First-principles data

IGZO (InGaZnO₄) [P2/m, #10], Al–vacancy complex (Al(Ga)–V(Ga)), cation-ordered cell, M = 0 μB at charge -1, M = 1 μB at charge -2, metastable structure in charge state -1
functional: HSE06
remark: one charge is never the lowest (negative U); a lower electronic state was found; such values missed their lab check
emission FWHM at 0 K for electron capture in charge state -1: 0.38 eV

w-aluminum nitride, S–Si complex (S(N)–Si(Al)), charge +1, spin 1/2, about Cs symmetry, nucleus: N with 1 Si at 1.77 Å and 3 Al at 1.91 to 1.94 Å, 1.77 Å from the atom with the most spin, mean of 2 alike
functional: HSE06
isotropic part of the nitrogen-14 hyperfine tensor: 36.1 MHz
¹⁴N dipolar HFCC A_dip (A∥ = A_iso + 2A_dip): 3.24 MHz
e²Qq/h (¹⁴N): 0.94 MHz
quadrupole asymmetry parameter: 0.51
N↑ − N↓ in the atom's Voronoi cell: 0.075 electrons
Ns↑ − Ns↓ in the atom's PAW sphere: 0.012 electrons

titanium diboride (TiB₂) [P6/mmm, #191], Feᵢ diffusion
functional: RPBE on r2SCAN geometries
remark: not checked against measurements; may not be converged with the cell's size
formation energy of the highest transition state for Fe migration, referenced to bulk Fe: 7.72 eV

Zn₂SnO₄ (P₄₁₂₂), with 6.25% of Zn replaced by Ti (1.5 × 10^21 cm^-3), neutral impurity under periodic boundary conditions, site surrounded by 6 O, site-symmetry group 2, cell held at the undoped r2SCAN lattice, without spin-orbit coupling
functional: HSE06 on r2SCAN geometries
remark: not checked against measurements
EV(doped) − EV(undoped) with the host cores aligned: -0.090 eV
unfolded spectral weight of the valence band maximum: 86 %
Ti character of the VBM: 0.2 %
CBM shift upon doping, with host-core alignment: -0.147 eV
Bloch character retained by the conduction band edge: 97 %
Ti character of the CBM: 1.6 %